Calculated properties

In the lab, CdTe (phase not stated) shows a band gap of 1.5 eV (rounded value). CdTe [No. 160] was studied in DFT-HSE06, where its calculated bandgap energy equals 1.52 eV.
Sc4TaN5 [No. 87] was studied in phonons alone in PBEsol, at 300 K, where its electron λ_mfp(300 K) equals 8.7 nm.
Na2TeO3(100) [No. 14] was studied in DFT-r2SCAN, where its ionization energy equals 4.96 eV.
LiCuGe(0001) [No. 187] was studied in DFT-r2SCAN, where its vacuum work function equals 3.23 eV.
Within DFT-r2SCAN, the (112) surface of MnCoAs [Pnma] is found to have a vacuum work function of 4.36 eV.
Within DFT (LDA), HfMoSb4 [No. 8] is found to have an average volume per atom of 21.9 Å3/atom.
Within AMSET without the carriers' screening of phonons (r²SCAN's bands fitted to HSE06's, with spin-orbit coupling), SbSe2 [Cmc21] is found to have a μ_n at 600 K from AMSET of 40 cm² V⁻¹ s⁻¹, a maximum n-type power factor at 600 K (AMSET) of 22.8 μW/(cm K²), a Seebeck coefficient calculated with AMSET at 600 K and an electron concentration of 10¹⁹ cm⁻³ of -372 μV K⁻¹, a peak n-type ZT at 600 K with an assumed lattice thermal conductivity of 0.77, a second-best-axis μ_n at 600 K computed with AMSET of 30 cm² V⁻¹ s⁻¹ and a Fröhlich scattering rate for electrons in the pristine material at 600 K of 133.1 per ps.
Heusler Rh2MnSn [Fm-3m] was studied in DFT-r2SCAN, where its theoretical density equals 10.29 g/cm3, its energy relative to the most stable decomposition products equals -82 meV atom⁻¹, its cohesive energy per atom equals 4.92 eV/atom and its density of states at the Fermi level equals 0.28 per eV per atom.
ZnAlAsTe [No. 160] was studied in HSE06+D3, where its average volume per atom equals 24.6 Å3/atom.
LiThIr4 [F-43m] was studied in DFT-r2SCAN (remark: the magnetic order is undecided), where its largest atomic magnetic moment equals 0.13 Bohr magnetons, its J_s equals 0.06 T, its abs(P(E_F)) equals 25 % and its min(E_non-FM) − E_FM equals 1 meV per magnetic atom.
CaCd4Te5(001) [No. 119] was studied in r²SCAN+rVV10, where its surface energy γ equals 0.44 J/m2.
Within DFT-r2SCAN, La2ZnRhO6 [P21/c] is found to have a theoretical density of 7.22 g/cm3, an energy relative to the most stable decomposition products of -9 meV atom⁻¹ and a cohesive energy per atom of 5.67 eV/atom.
Within DFT-r2SCAN, NaInCl3(001) [No. 4] is found to have an ionization energy of 6.03 eV.
Within HSE06 with spin-orbit coupling where it matters, at 300 K, GeAs2S6 [R3] is found to have a m*_DOS,h (HSE06) of 5.39 mₑ.
Within r²SCAN+rVV10, ZrSnTe4 [No. 36] is found to have a calculated bandgap energy of 0.35 eV.
Within DFT-r2SCAN, Sc4In3Al [No. 123] (wavelength: 1064, thickness: 10) is found to have a minimum plasma energy over polarizations of 3.10 eV, a ratio of the second-largest to the largest principal plasma energy of 1, a reflectance at 1064 nm of 60 %, a quasi-static Q_LSPR (−ε_1/ε_2) at 1064 nm of 0.23, a CIE 1976 lightness (L*) of 75 and an a* value of -1.
Ag2HgGeTeS3 [No. 1] was studied in r²SCANh, where its ε(0) equals 13.3.
ZrNiIn [No. 190] was studied in DFT-r2SCAN, where its theoretical density equals 8.30 g/cm3, its energy relative to the most stable decomposition products equals 9 meV atom⁻¹, its cohesive energy per atom equals 4.72 eV/atom and its density of states at the Fermi level equals 0.40 per eV per atom.
Within phonons at Γ and the response to a field (r²SCAN), Ag2Ga2TeSe3 [No. 5] is found to have an ε_static as supplied to AMSET of 11.1 and an effective polar optical phonon energy of 24 meV.
Within DFT-HSE06, SrCdS2 [No. 62] is found to have a calculated bandgap energy of 2.69 eV.
Within Boltzmann equation in the hybrid HSE06, BiRhTe [P213] (temperature: 300) is found to have a HSE06-BTE ⟨κ_l⟩ at 300 K of 11.74 W/(m·K), a smallest eigenvalue of κ_lat (HSE06, phonon BTE, T = 300 K) of 11.74 W/(m·K), a lattice thermal conductivity anisotropy ratio κ_max/κ_min at 300 K (BTE, HSE06) of 1.00 and an average phonon linewidth as a percentage of frequency at 300 K from a BTE calculation at the HSE06 level of 0.32 %.
Within perturbation theory (r²SCAN), SrZnOSe [No. 186] is found to have an ε_∞ (AMSET input) of 4.8.
Within r²SCAN+rVV10, GeI2(0001) [No. 166] is found to have a surface energy γ of 0.11 J/m2.
Within r²SCAN+U, LiMnAsO4 [Pnma] is found to have an average volume per atom of 11.6 Å3/atom.